First-principles data

compound	space group	case	functional	result	expt.
Co21Ge2B6	Fm-3m	-	r²SCAN	elongation of the Wulff shape 1; flatness of the crystal's equilibrium form 1; weighted surface energy γ̄ (Wulff shape) 2.27 J/m²; ΔE_f (5 nm particle) 0.066 eV/atom; sphericity Ψ of the equilibrium particle shape 0.95	-
Ag2HgGeTeSe3	P1	-	r2SCAN+rVV10	volume 26.6 Å³ per atom	-
AgCdGaTe3	Cm	-	the study of doping limits (r2SCAN+rVV10, against HSE06's band edges)	upper limit of the Fermi level under n-type doping, measured down from the CBM 0.16 eV; p-type Fermi-level pinning energy above the valence-band maximum -0.06 eV; lower of the n-type and p-type doping limits -0.06 eV	-
Ta5MnRu6	Immm	-	r²SCAN	volume 15.4 Å³ per atom	-
SrSiO3	P-1	-	HSEsol	theoretical E_g (direct) 6.23 eV; density 3.92 g/cm^3; formation energy ΔE_cp relative to the most competing phases 16 meV/atom	SrSiO3 (monoclinic, C2/c): density 3.65 g/cm³
Sr3MoO6	R-3	Zr on Mo's site	the study of a defect (r2SCAN, against HSE06's band edges, with one trapped carrier's self-interaction removed)	ΔH_f of the defect at E_F = E_VBM + E_g/2 in its most favorable growth limit 1.58 eV	-
Cu2CdSnTe2Se2	Fmm2	-	r²SCAN	density 5.86 g/cm^3; formation energy ΔE_cp relative to the most competing phases 30 meV/atom; E_coh per atom 3.06 eV/atom	-
FeB	Cmcm	(1 1 1) surface plane	RPBE	E_ad of O using RPBE -0.249 eV	-
Sc11Rh4Al9	Cmmm	-	r²SCAN	formation energy from the elements -0.71 eV/atom	-
Sc4Al2O9	P2_1/c	-	r²SCAN	volume 11.5 Å³ per atom	-
ordered Zr0.25Ti0.75N	Cmmm	-	r2SCAN+rVV10	formation energy from the elements -1.97 eV/atom	-
LuWO4	P2/c	-	HSE	magnetization M 0.00 μB/atom	-
MgCoGa	Imma	-	r²SCAN	volume 14.6 Å³ per atom	-
Cu3SbSe3	Pnma	-	r²SCAN	magnetization M 0.00 μB/atom	-
Ti8GaC4	I4/m	-	r²SCAN	volume 13.3 Å³ per atom	-
NaInS2	R-3m	-	r2SCAN+rVV10	magnetization M 0.00 μB/atom	-